formula, space group, case, theory, remark, result
BiZr2Sc, Cmcm, "(001)-oriented surface, 6.4 Å slab", r2SCAN meta-GGA, -, density of states within about 0.2 eV of the Fermi level 0.976 states/eV per atom
Ru2NbZr, Fm-3m, "(110)-oriented surface, 9.0 Å slab", rev-vdW-DF2, doubtful, density of states within about 0.2 eV of the Fermi level 0.627 states/eV per atom
CoNdGe2, Cmcm, -, DFT (PBEsol), "doubtful: the average over energy may be far from the value at the Fermi level itself, and can even change the other way", density of states within about 0.2 eV of the Fermi level 1.727 states/eV per atom
SrPt2InSb, P21/m, "(010) surface, 9.0 Å film", TM, -, density of states within about 0.2 eV of the Fermi level 0.510 states/eV per atom
V5Au, Cmmm, -, r2SCAN+SOC, -, density of states within about 0.2 eV of the Fermi level 0.867 states/eV per atom
Mo5Ta4Ti, P4/mmm, "(110)-oriented surface, 4.5 Å slab", r2SCAN meta-GGA, doubtful, density of states within about 0.2 eV of the Fermi level 1.381 states/eV per atom
Sn2Au2Pd, C2/c, "(001)-oriented surface, 13.1 Å slab", DFT (PBEsol), -, density of states within about 0.2 eV of the Fermi level 0.392 states/eV per atom
InCu2Hf, Fm-3m, "(110)-oriented surface, 6.7 Å slab", r2SCAN+SOC, -, density of states within about 0.2 eV of the Fermi level 0.650 states/eV per atom
ScZrRuAg, P4mm, -, r2SCAN+D3(BJ), -, density of states within about 0.2 eV of the Fermi level 0.794 states/eV per atom; mean Fermi velocity 3.571 10⁵ m/s
CuBaSi, P-6m2, -, HSE06 hybrid DFT, -, density of states within about 0.2 eV of the Fermi level 0.387 states/eV per atom; mean Fermi velocity 6.561 10⁵ m/s
Y3PSb2, I4/mmm, "(100)-oriented surface, 10.5 Å slab", r2SCAN+rVV10+SOC, doubtful, density of states within about 0.2 eV of the Fermi level 0.281 states/eV per atom
Nb2Al3, C2/m, "(100) surface, 6.9 Å film", DFT (PBEsol), -, density of states within about 0.2 eV of the Fermi level 0.467 states/eV per atom
MoNb, -, "slab cut parallel to the (110) plane, film thickness ~9 Å", vdW-DF-cx, -, density of states within about 0.2 eV of the Fermi level 0.926 states/eV per atom
AuNiY, P2_1/c, "(001)-oriented surface, 6.8 Å slab", DFT (PBEsol), -, density of states within about 0.2 eV of the Fermi level 0.657 states/eV per atom
fluorite-type Sn2Pt, Fm-3m, -, vdW-DF3-opt1, -, density of states within about 0.2 eV of the Fermi level 0.359 states/eV per atom; mean Fermi velocity 8.881 10⁵ m/s
AlZnMg3, C2/m, -, rev-vdW-DF2, -, density of states within about 0.2 eV of the Fermi level 0.325 states/eV per atom